First-principles data

[HSE06] monoclinic HfO2 (space group P21/c), C on O's site next to interstitial Li (remark: the host may rearrange around C_O–Li_i(+7); C_O–Li_i(+7) may not be converged): metastable transition level ε(6+/7+) measured from the VBM = 2.61 eV, metastable transition level ε(6+/7+) measured down from the CBM = 3.08 eV